Calculated properties

formula  symmetry  method  theoretical VBM–CBM gap [eV]
Sb20S3F54  P1  HSE06 hybrid DFT  4.15